tetragonal WCo2Si2(100) surface (No. 139), 3.5 Å thick film by HSE (remark: doubtful) => work function Φ 4.7 eV
monoclinic Ga5InMg6(010) surface (No. 12), 6.4 Å thick film by r2SCAN+D3(BJ) => work function Φ 3.8 eV